DFT results

Formula & Space group & Case & Method & Remark & Result \\
\hline
transition state of the gas-phase oxidative addition Ir(EtCp) + CH4 → IrH(EtCp)(CH3) & - & singlet pathway, elementary step 2 of 2 & ωB97X-D3(BJ) & - & magnitude of the imaginary frequency 370 cm-1; Ir-H distance (additional bond between the two reactants) 2.15 Å; Ir-H Mayer bond order (additional bond between the two reactants) 0.14; total Hirshfeld charge on the first reactant's atoms -0.10 e \\
NH2/OH/NH-terminated amorphous Si2N2O (1.7, 3.4 and 3.4 groups/nm², respectively) & - & reaction O-H* + MoCl5 → O-MoCl4* + HCl at a full inhibitor layer of (dimethylamino)trimethylsilane (bound by SiMe3(NMe2) + H* → SiC3H9* + C2H7N; 2.5 per nm²), slab cell with a surface area of 1.18 nm² & r²SCAN+rVV10 & one patch of a glass that a learned potential made; the slab has a lower form & reacting Mo-O distance at the transition state 1.99 Å; reacting O-H distance at the transition state 1.40 Å; reacting Mo-Cl distance at the transition state 2.75 Å; reacting H-Cl distance at the transition state 1.40 Å \\
intermediate in the insertion channel leading to Al(SiHF2)(CH3)2 in the gas-phase AlH(CH3)2 + SiF2 reaction & - & 2S+1 = 1, bonds present: old and new, off-path structure & PW6B95-D3(BJ)//ωB97X-D3(BJ) & not checked against measurements & enthalpy at 298 K relative to the separated reactants -102.5 kJ/mol \\
WO3 & P21/c & Si at an interstitial site & r²SCAN with HSE06 band edges & a further charge may be stable; a lower state may be missing & highest stable charge 4 e; lowest stable charge 0.00 e \\
the gas-phase dissociative ionization e⁻ + SbOF3 → SbF3 + O⁺ + 2 e⁻ & - & - & B2GP-PLYP-D3(BJ)//ωB97X-D3(BJ) & not checked against measurements & thermochemical threshold energy at 0 K 15.54 eV \\
polar Pca2₁ HfO2 containing Sc on 6.25% of cation sites together with compensating O-site vacancies on 1.56% of O sites & - & in-plane lattice fixed to the polar phase's (001) plane at -3% biaxial strain, most stable orientation of this phase, one Hf30Sc2O63 special quasirandom structure & r²SCAN+rVV10 & not checked against measurements & energy relative to the polar Pca21 film -64.5 meV per formula unit \\
bare Co(0001) substrate & - & ordered monolayer of the thiol C2H6S (R-SH → RS* + ½ H2, R = ethyl) & BEEF-vdW on rev-vdW-DF2 geometries & this kind of calculation missed its lab check & packing density with the lowest energy per molecule (out of 3.81, 4.76 and 5.44) 3.81 molecules/nm² \\
(111) surface of silicon with every outermost atom terminated by a single hydrogen atom & - & etch step (*Si)SiH(OH)2 + HCl(g) → *SiH + SiHCl(OH)2(g) (HCl breaking the last Si-Si back bond), 1.15 nm² slab model & r²SCAN+rVV10 & its k-points omit Γ, so the gap may be too wide & lowest unoccupied level of the slab (after the step, with any gaseous product gone, relative to vacuum) -3.62 eV \\
alpha-MoTe2 & - & Nb on the Mo site, best-case growth conditions for incorporation, μ_Nb = -0.93 eV and μ_Mo = -0.2 eV with the elemental standard states as zero & r²SCAN+rVV10 with HSE06 band edges & not checked against measurements & formation energy with Fermi level at valence band top (charge -1) 0.46 eV; formation energy with Fermi level in mid gap -0.14 eV \\
SiMe3(NMe2) adsorbed on bare Rh(111) & - & coverage 1.01 per nm², intact & r²SCAN+rVV10 & - & net Bader charge on the adsorbate 0.12 e; work function change on adsorption -1.54 eV \\
amorphous InGaO_x (In/Ga = 1/1) & - & O atom (bonded to 1 In and 2 Ga; to 2 In and 2 Ga without the defect; 2.91 Å from the defect) at an O vacancy holding two H (charge 0; as two H on metals; the missing O was bonded to 2 In and 1 Ga; nearest metals Ga at 1.9 Å, In at 2.1 Å, In at 2.2 Å, Ga at 3.6 Å and In at 3.7 Å) & LAK on r²SCAN geometries & such values missed their lab check; a learned potential made the glass & quadrupole coupling C_Q of ¹⁷O 4.08 MHz \\
PF_ads → F_ads + P_ads on RuAl(100), Al-terminated & - & - & RPBE//rev-vdW-DF2 & not checked against measurements & reaction energy (each species adsorbed separately) -2.12 eV \\
α-cristobalite SiO2(101) with 4.9 single silanols per nm² & - & N atom (in C6H16HfN2; bonded to 2 C and Hf; one of 2 alike) of the adsorbed product of the step O-H* + O-Hf(NEtMe)3* → (O)2Hf(NEtMe)2* + HNEtMe (earlier: Hf(NEtMe)4 binds at O-H and loses NEtMe as HNEtMe), coverage 0.61 per nm² & r²SCAN ΔSCF on r²SCAN+rVV10 geometries & its lab check passed, but had no case like this; the product may have lower forms & core-level N 1s binding energy (from the vacuum level of the adsorbate-free surface, calibrated to one measured line) 403.38 eV \\
bixbyite In2O3 & - & C on the O site, charge state -1, 1 unpaired electron & DFT-r2SCAN & - & distance from C to In (the nearest In) 2.12 Å; stretching force constant between C and In (the nearest In) 11.2 eV/Å²; distance from C to In (the 2nd nearest In) 2.16 Å; stretching force constant between C and In (the 2nd nearest In) 9.3 eV/Å²; distance from C to In (the 3rd nearest In) 2.17 Å; stretching force constant between C and In (the 3rd nearest In) 8.7 eV/Å² \\
Mo(CH2CHCH2)4* + H* -> Mo(CH2CHCH2)3* + CH3CHCH2* on Mo (110) & - & - & harmonic transition-state theory on RPBE//rev-vdW-DF2 & a lower path, on which other bonds change too, may exist; only an estimate, as no saddle converged; further bonds break past the saddle & log10 of the forward rate constant in s⁻¹ (200 °C, per site at unit coverages) -1.0; log10 of the forward rate constant in s⁻¹ (300 °C, per site at unit coverages) 1.7; log10 of the forward rate constant in s⁻¹ (400 °C, per site at unit coverages) 3.6; log10 of the backward rate constant in s⁻¹ (300 °C, per site at unit coverages) -24.4 \\
unsupported (010) nanosheet comprising 5 cationic layers of orthorhombic Pca21-ZrO2 & - & polar axis ∥ c, adsorbate-free & r²SCAN+rVV10 & not checked against measurements; it may have no barrier to the lower form; only metastable & mean bond length of O bound to 2 cations (at the face with the higher vacuum level) 2.05 Å; mean Bader charge of O bound to 2 cations (at the face with the higher vacuum level) -1.28 e; mean bond length of O bound to 3 cations (at the face with the higher vacuum level) 2.10 Å; mean Bader charge of O bound to 3 cations (at the face with the higher vacuum level) -1.33 e; mean bond length of O bound to 4 cations (at the face with the higher vacuum level) 2.23 Å; mean Bader charge of O bound to 4 cations (at the face with the higher vacuum level) -1.36 e \\
aqueous cleavage of the Si-Cl bond of Si(OSiH3)(OH)2-Cl (a cluster model of SiO2 with leftover Cl) by water (helped by HF) & - & 3 extra explicit H2O, [etchant] = 1 M, associative pathway & ωB97M-V/C-PCM//B3LYP-D4 & this method missed its lab check & Gibbs energy barrier at 25 °C (largest rise from the reactants or any minimum reached first) 51.5 kJ/mol; log10 of the Eyring rate per bond in s⁻¹ (25 °C, 1 mol/L of etchant) 3.8 \\
the gas-phase dissociative ionization e⁻ + AsH(vinyl) → AsH + C2H3⁺ + 2 e⁻ & - & - & ωB97M-V//ωB97X-D3(BJ) & not checked against measurements & thermochemical threshold energy at 0 K 11.47 eV \\
homogeneous gas reaction NbBr5 + SiCl2 → Nb(SiBrCl2)Br4 (bond insertion) & - & - & ωB97X-D3(BJ) & - & Nb-Br distance (reacting bond in the first reactant) 2.45 Å; Nb-Br Mayer bond order (reacting bond in the first reactant) 1.16; Hirshfeld charge on the Nb in the first reactant 0.61 e \\
sapphire (Al2O3) & - & C on the O site, charge +3, spin 1/2, about C1 symmetry, nucleus: O with 1 C at 1.41 Å and 3 Al at 1.89 to 2.19 Å, 1.41 Å from the atom with the most spin & PBEsol on HSE06 geometries & - & isotropic ¹⁷O hyperfine coupling a -3.17 MHz; axial ¹⁷O hyperfine coupling b (A∥ = a + 2b) -14.8 MHz; quadrupole coupling eQVzz/h of ¹⁷O -7.35 MHz; net spin on the atom (in its Voronoi cell) 0.083 electrons \\
the gas-phase ligand exchange Ir(acac)(CO)2 + Al(CH3)3 → Ir(CH3)(CO)2 + Al(acac)(CH3)2 & - & acac: acetylacetonate & ωB97X-D3(BJ) & - & activation entropy at 298 K and 1 bar (from separated reactants, singlet path) -191.1 J/(mol K); zero-point contribution to the activation enthalpy (from separated reactants, singlet path) 4.7 kJ/mol \\
benzene adsorbed on amorphous HfO2 with 6.7 OH per nm² & - & intact molecule, surface coverage 0.84 nm^-2 & r²SCAN+rVV10 & one small patch, and a learned potential made the glass & deformation energy of the surface 0.04 eV; deformation energy of the adsorbate 0.01 eV; interaction energy of the deformed adsorbate and surface -0.78 eV; nonlocal dispersion term of the adsorption energy -0.42 eV \\
otherwise H-covered 4H-SiC(11-20) & - & band of the bend of SiH bonded to three C (the highest in wavenumber of 3 such; one mode per cell) at the reacting site after the step SiH4(g) → SiH3* + H* (at two bonded surface atoms (bare Si and bare C)), 1.1 nm² cell & DFT-PBEsol & the product may have lower forms & harmonic wavenumber 867 cm-1 \\
reaction Ti(CH3)2Cp2* → Ti(cyclo[CCHCHCHCH])(CH3)2(Cp)* + H* on Si-terminated C49-TiSi2(021) (axes a < c < b) & - & - & rev-vdW-DF2 & the barrier may be far too high, as the path may not begin at the reactant's lowest pose & C-H distance in the transition state (breaking bond) 1.63 Å; magnitude of the transition state's imaginary frequency (rigid slab) 1016 cm-1; net Bader charge on the adsorbate in the transition state -0.68 e; zero-point correction to the forward barrier -0.22 eV \\
gaseous AlC12H27O3 in the saturated vapor over solid Al2(OtBu)6 & - & molecular crystal, space group P-1, 1 formula unit per primitive cell, hypothetical packing copied from the In analogue, an ordered model of a disordered crystal & rev-vdW-DF2 & this method missed its lab check on differences between like compounds; melting and decomposition are ignored; this method overstates metal-organics' vapor pressures, on average over tenfold; this functional's sublimation energies depend on the pseudopotentials & mole fraction (at the temperature where the vapor pressure is 1 Torr) 1.9e-08 \\
4H-SiC (P63mc) with Sn on 0.781% of the Si sites (3.8×10²⁰ cm⁻³) & - & periodic array of neutral dopants, site beside 4 C (hexagonal), at the undoped r2SCAN lattice, site symmetry 3m & DFT-r2SCAN & not checked against measurements; another form is close in energy, and other methods may prefer it & mean nearest-neighbor distance of Sn 2.088 Å; shortest nearest-neighbor distance of Sn 2.086 Å; longest nearest-neighbor distance of Sn 2.094 Å; displacement of Sn from the lattice site 0.01 Å; mean nearest-neighbor distance of the replaced atom in the undoped host 1.888 Å; mean linear lattice strain if the cell were freed 0.123 % \\
tetragonal (P42/nmc) Hf0.5Zr0.5O2 with S on 3.12% of the anion sites & - & fully relaxed Hf16Zr16O62S2 supercell, one special quasi-random structure & r²SCAN+rVV10 & not checked against measurements; the tetragonal cell is distorted, and is tetragonal only on average; the cell is held, and may deform if free & mean optical permittivity 5.07 \\
Sn2IrCa & Cmcm & r2SCAN-optimized geometry with lattice parameters a < c < b & PBEsol + Boltzmann transport with a constant relaxation time & the same calculation in r2SCAN missed its lab check on Hall coefficients for a constant mean free path & ordinary weak-field Hall coefficient at 295 K (negative if electron-like) (field along a) 4.84 ×10⁻¹⁰ m³/C; ordinary weak-field Hall coefficient at 295 K (negative if electron-like) (field along b) 5.35 ×10⁻¹⁰ m³/C; ordinary weak-field Hall coefficient at 295 K (negative if electron-like) (field along c) 3.48 ×10⁻¹⁰ m³/C; ordinary weak-field Hall coefficient at 295 K (negative if electron-like) (averaged over directions) 4.55 ×10⁻¹⁰ m³/C \\
gas-phase reaction [Al(OEt)3]2 → 2 Al(OEt)3 & - & - & ωB97M(2)//PBE0-D3(BJ) & not checked against measurements & dissociation enthalpy at 298 K 274.3 kJ/mol \\
CH3CHCH2 surface species on an Al3Ti(110) slab with aluminum termination & - & - & r²SCAN+rVV10//rev-vdW-DF2 & the same calculation in rev-vdW-DF2 missed its lab check & adsorption energy (negative if bound) -0.43 eV; formation energy (against CH4(g) and H2(g)) 2.74 eV \\
wurtzite ZnO & - & Zn vacancy complexed with Al on the Zn site, most stable geometry for each charge state & DFT-r2SCAN & not checked against measurements & lowest principal value of the elastic dipole (positive if it expands the crystal) (charge -1, Fermi level at the valence band top) -4.6 eV; middle principal value of the elastic dipole (positive if it expands the crystal) (charge -1, Fermi level at the valence band top) -4.0 eV; highest principal value of the elastic dipole (positive if it expands the crystal) (charge -1, Fermi level at the valence band top) -2.8 eV \\
single La atom inserted into an organosilicate glass network (SiCOH) with a 2:3 ratio of methyl groups to Si atoms & - & averaged over the lowest-energy site in each cell & DFT-r2SCAN & not checked against measurements; the glass is a bond-switching model & transition level above valence band (+2/+1) 1.75 eV; transition level above valence band (+1/0) 4.99 eV \\